Within r2SCANh, rhombohedral BiGaO3 (space group R3c, #161) is found to have an optical dielectric constant of 5.21, a lowest zone-center optical phonon frequency of 79 cm-1 and a highest Γ-point phonon frequency including LO–TO splitting of 711 cm-1. monoclinic Ca3Ge2As4 (space group P21/c, #14) was studied in DFT-r2SCAN, where its optical dielectric constant equals 10.37. Experimentally, ZrO2 (tetragonal, P42/nmc) has an electronic permittivity of 4.9 (average over directions). Within DFT-r2SCAN, m-zirconium oxide is found to have an optical dielectric constant of 4.85, a lowest optical phonon frequency of 102 cm-1 and a highest Γ-point phonon frequency including LO–TO splitting of 806 cm-1. Within DFT-r2SCAN, sulvanite-type Cu3NbTe4 is found to have an optical dielectric constant of 9.40. tetragonal ordered Ga0.5Al0.5Sb (space group P-4m2, #115) was studied in HSEsol, where its optical dielectric constant equals 11.71, its lowest zone-center optical phonon frequency equals 64 cm-1 and its highest Γ-point phonon frequency including LO–TO splitting equals 347 cm-1. orthorhombic Ag2SnSeS2 (space group Cmc21, #36) was studied in DFT-r2SCAN, where its optical dielectric constant equals 8.67. Within DFT-HSE06, monoclinic Li3Zn2SbO6 (space group C2/m, #12) is found to have an optical dielectric constant of 3.44, a lowest zone-center optical phonon frequency of 95 cm-1 and a highest Γ-point phonon frequency including LO–TO splitting of 698 cm-1. Within HSE06, on the structure from r2SCAN, monoclinic Mg2CoTa2O8 (space group C2/c, #15) is found to have an optical dielectric constant of 3.90. La4Ga6O15 (space group Ima2) was studied in DFT-r2SCAN, where its optical dielectric constant equals 3.85, its lowest zone-center optical phonon frequency equals 42 cm-1, its highest Γ-point phonon frequency including LO–TO splitting equals 761 cm-1 and its mean infrared-active phonon frequency equals 76 cm-1. monoclinic disodium hexatitanate (Na2Ti6O13) (space group C2/m, #12) was studied in r2SCANh, where its optical dielectric constant equals 4.49, its lowest zone-center optical phonon frequency equals 59 cm-1 and its highest Γ-point phonon frequency including LO–TO splitting equals 1024 cm-1. Within DFT-r2SCAN, tetragonal Sr3Ta2O8 (space group I41/a, #88) is found to have an optical dielectric constant of 3.83, a lowest zone-center optical phonon frequency of 61 cm-1 and a highest Γ-point phonon frequency including LO–TO splitting of 816 cm-1. Within HSE06, on the structure from r2SCAN+U, BaMn2O4 (space group P21/m) is found to have an optical dielectric constant of 4.18. PbVO3 (space group P4mm) was studied in HSE06, on the structure from r2SCAN+U, where its optical dielectric constant equals 5.15. Within DFT-HSE06, orthorhombic strontium tellurate (SrTeO4) (space group Pbcn, #60) is found to have an optical dielectric constant of 2.98, a lowest zone-center optical phonon frequency of 51 cm-1 and a highest Γ-point phonon frequency including LO–TO splitting of 810 cm-1. monoclinic Y2ZrO5 (space group P21/c, #14) was studied in DFT-r2SCAN, where its optical dielectric constant equals 4.21, its lowest zone-center optical phonon frequency equals 76 cm-1 and its highest Γ-point phonon frequency including LO–TO splitting equals 742 cm-1. Within DFT-r2SCAN, rhombohedral La4Ti2SnO12 (space group R-3, #148) is found to have an optical dielectric constant of 5.07, a lowest zone-center optical phonon frequency of 75 cm-1, a highest Γ-point phonon frequency including LO–TO splitting of 735 cm-1 and a mean infrared-active phonon frequency of 114 cm-1. Within DFT-r2SCAN, orthorhombic magnesium tin nitride (MgSnN2) (space group Pna21, #33) is found to have an optical dielectric constant of 5.51, a lowest zone-center optical phonon frequency of 112 cm-1, a highest Γ-point phonon frequency including LO–TO splitting of 720 cm-1 and a mean infrared-active phonon frequency of 501 cm-1. Within DFT-r2SCAN, chalcopyrite BeSnAs2 (space group I-42d) is found to have an optical dielectric constant of 11.46, a lowest zone-center optical phonon frequency of 84 cm-1, a highest Γ-point phonon frequency including LO–TO splitting of 526 cm-1 and a mean infrared-active phonon frequency of 177 cm-1. Within r2SCANh, WSb14O24 (space group P1) is found to have an optical dielectric constant of 3.84, a lowest zone-center optical phonon frequency of 25 cm-1 and a highest Γ-point phonon frequency including LO–TO splitting of 996 cm-1. orthorhombic Ag4Bi2O5 (space group Pnna, #52) was studied in r2SCANh, where its optical dielectric constant equals 5.82, its lowest zone-center optical phonon frequency equals 27 cm-1 and its highest Γ-point phonon frequency including LO–TO splitting equals 621 cm-1. NiMnIn2O6 (space group P21/c) was studied in PBEsol+U, on the structure from r2SCAN+U, where its optical dielectric constant equals 7.03. Ba3Sc4O9 (space group R-3m) was studied in PBE0, where its optical dielectric constant equals 4.00, its lowest zone-center optical phonon frequency equals -74 cm-1 and its highest Γ-point phonon frequency including LO–TO splitting equals 738 cm-1. tetragonal NaGaTe2 (space group I4/mcm, #140) was studied in r2SCANh, where its optical dielectric constant equals 7.51, its lowest zone-center optical phonon frequency equals 55 cm-1 and its highest Γ-point phonon frequency including LO–TO splitting equals 235 cm-1. trirutile nickel tantalate was studied in HSE06, on the structure from r2SCAN+U, where its optical dielectric constant equals 4.81.